* Si(100)-p(2×2) (clean, buckled dimers), intact adsorbed HfCp(NMe2)3, surface coverage 0.85 nm⁻²: r2SCAN on r2SCAN+rVV10 geometries (remark: partly dissociated, with a bond stretched by over 18%) adsorbate-induced vacuum level shift relative to the adsorbate-free surface -1.69 eV
* (101) face of alpha-cristobalite SiO2 carrying 4.9 hydroxyls per square nanometre as single silanols, adsorbed product of the step O-H* + HfCl4 → O-HfCl3* + HCl, surface coverage 0.61 nm⁻²: r2SCAN on r2SCAN+rVV10 geometries (remark: the product may have lower forms) adsorbate-induced vacuum level shift relative to the adsorbate-free surface 0.41 eV
* clean m-HfO2(-111), intact adsorbed MoO2Cl2, surface coverage 0.76 nm⁻²: r2SCAN on r2SCAN+rVV10 geometries adsorbate-induced vacuum level shift relative to the adsorbate-free surface 0.70 eV
* amorphous Al2O3 with 7.2 OH per nm², reacted SiBr4 (split into Br3HOSi (with OH from the slab, with no bond to the surface) and Br (on Al)), coverage 0.90 per nm²: r2SCAN on r2SCAN+rVV10 geometries (remark: one small patch, and a learned potential made the glass; the surface is metastable, as it has a lower form; other products may be lower) adsorbate-induced vacuum level shift relative to the adsorbate-free surface 0.61 eV
* clean β-Si3N4(0001) surface, reacted SiH2Cl2 (split into ClH2Si (on N and Si) and Cl (on Si)), surface coverage 0.67 nm⁻²: r2SCAN on r2SCAN+rVV10 geometries (remark: the surface is metastable, as it has a lower form; other products may be lower) adsorbate-induced vacuum level shift relative to the adsorbate-free surface -0.37 eV